DFT results

Within r2SCAN+SOC, LaAlGe (space group P63/mmc) is found to have a density of states within about 0.4 eV of the Fermi level of 0.401 states/eV per atom.
A Nb-on-Hf substitution (NbHf) in Hf2Si (space group I4/mcm, No. 140) (site fraction 1/16) was studied in HSE06, where its density of states within about 0.4 eV of the Fermi level equals 0.297 states/eV per atom.
Within MACE-MPA-0 (machine-learned potential), Cu2RhTi3 (space group P4/mmm) is found to have a volume of 15 Å³ per atom.
The (100) surface plane of NaCuF3 (space group Pnma, No. 62) (8.3 Å thick layer) was studied in r2SCAN+D3(BJ), where its net moment equals 0.2 μB per atom.
The (11-20) surface plane of PbSe (space group P63/mmc, No. 194) (4.2 Å thick layer) was studied in PBEsol, where its surface energy equals 0.3 J/m².
A neutral Ge vacancy in Li2CaGe (space group Fm-3m) (64-atom cell, from the pure elements) was studied in optB86b-vdW (remark: doubtful: it includes the strain energy of another functional's geometry), where its defect formation energy equals 4.2 eV.
Within HSE06, the (001) surface of CrIr2 (space group Cmcm) (8.5 Å film) is found to have a work function of 5.3 eV.
Within PBEsol, the (101) surface of Rh2Co3 (space group I4/mmm) (10.3 Å film) is found to have a density of states within about 0.2 eV of the Fermi level of 1.412 states/eV per atom, a spin polarisation near the Fermi level of -21.15 % and a largest spin moment on one atom of 1.913 μB.
A neutral Ti vacancy (VTi) (site 4 of 4) in HfTi9Ge6 (space group P312, No. 149) (32-atom supercell, referenced to the pure elements) was studied in r2SCAN+SOC (remark: doubtful: it includes the strain energy of another functional's geometry), where its defect formation energy equals 2.4 eV.
The (110) surface plane of BaCaZn (space group P4/mmm, No. 123) (10.9 Å thick layer) was studied in LDA, where its surface energy equals 0.7 J/m².
Within r2SCAN, a Si-on-C substitution (SiC) (site 3 of 3) in Cu2C3S3 (space group P-1, No. 2) (site fraction 1/12) is found to have a lattice constant a of 4.026 Å, a lattice constant b of 7.951 Å, a lattice constant c of 8.315 Å, a mean distance from the doped site to its 2 nearest neighbours of 1.804 Å and a change in volume per atom of 2.177 %.
Within r2SCAN, a neutral K vacancy (VK) in KB2TaO6 (space group Pmn21, No. 31) (supercell of 40 atoms) is found to have a net spin moment of the cell of 1 μB and a largest spin moment on one atom of 0.139 μB.
Cd2OSe (space group I-42d, No. 122) was studied in PBEsol, where its energy of formation equals -0.8 eV per atom.
Within PBEsol, Ba6Cu3Al2Ga19 (space group P2, No. 3) (dopants far apart) (remark: doubtful) is found to have a density of states within about 0.4 eV of the Fermi level of 0.351 states/eV per atom.
Within MS1, LaIr4B4 (space group P42/n) is found to have a density of states within about 0.4 eV of the Fermi level of 0.322 states/eV per atom.
The (11-20) surface plane of Mg4Rh2SnGe (space group P-6m2, No. 187) (8.8 Å thick layer) was studied in r2SCAN, where its density of states within about 0.2 eV of the Fermi level equals 0.390 states/eV per atom.